Within ωB97M-V/C-PCM//B3LYP-D4, Si-Si scission by HF2⁻(aq) (Si model cluster: Si(SiH3)F2-SiH3) (3 added explicit waters, c(etchant) = 1 mol/L, along the associative path) (remark: this method missed its lab check) is found to have a Gibbs energy of the product complex relative to the separated reactants (25 °C) of -137.5 kJ/mol.
the aqueous cleavage of the Si-O bond of Si(OH)2F-OSi(OH)3 (a cluster model of SiO2) by water (helped by acetic acid) (3 added explicit waters, c(etchant) = 1 mol/L, along the associative path) was studied in ωB97M-V/C-PCM//B3LYP-D4 (remark: this method missed its lab check), where its Gibbs energy of the product complex relative to the separated reactants (25 °C) equals 24.7 kJ/mol.
Within ωB97M-V/SMD//B3LYP-D4, F⁻-induced rupture of the Si–Si bond in the model silicon cluster Si(SiH3)(OH)2-SiH3 in water with NH4⁺ present (3 additional explicit water molecules, 1 M preassociated etchant, associative pathway) (remark: this method missed its lab check) is found to have a Gibbs energy of the product complex relative to the separated reactants (25 °C) of -92.4 kJ/mol.
the Ge wet-etch step modeled by Ge-Ge cleavage of the GeF3-GeH3 cluster with F⁻(aq) (3 added explicit waters, c(etchant) = 1 mol/L, along the associative path) was studied in ωB97M-V/SMD//B3LYP-D4 (remark: this method missed its lab check), where its Gibbs energy of the product complex relative to the separated reactants (25 °C) equals -11.8 kJ/mol.
Within DLPNO-CCSD(T)/CBS//B3LYP-D4 plus ωB97M-V/SMD solvation, the aqueous cleavage of the Si-Ge bond of SiH2F-GeH3 (a cluster model of SiGe) by HF (3 further explicit waters, etchant at 1 mol/L, associative path) (remark: this method missed its lab check) is found to have a Gibbs energy of the product complex relative to the separated reactants (25 °C) of -73.4 kJ/mol.
Within ωB97M-V/C-PCM//B3LYP-D4, the aqueous cleavage of the Si-O bond of Si(OH)2-O in the ring Si(OH)2O(Si(OH)2O)3 (a cluster model of SiO2) by HF (3 added explicit waters, c(etchant) = 1 mol/L, along the associative path) (remark: this method missed its lab check) is found to have a Gibbs energy of the product complex relative to the separated reactants (25 °C) of -5.0 kJ/mol.
Within r²SCAN-D4/SMD//B3LYP-D4, aqueous-phase rupture of the Si–O linkage in Si(OH)2F-OSiH3, a cluster mimicking SiO2, by a pair of HF molecules (3 additional explicit water molecules, 1 M preassociated etchant, associative pathway) (remark: this method missed its lab check) is found to have a Gibbs energy of the product complex relative to the separated reactants (25 °C) of -2.5 kJ/mol.
Within r²SCAN-D4/SMD//B3LYP-D4, Si-Si scission by OH⁻(aq) (Si model cluster: Si(OH)3-SiH3) (1 further explicit water, etchant at 1 mol/L, associative path) (remark: this method missed its lab check; with so few waters the separated reactants lie too high, so the etchant seems too reactive) is found to have a Gibbs energy of the product complex relative to the separated reactants (25 °C) of -136.3 kJ/mol.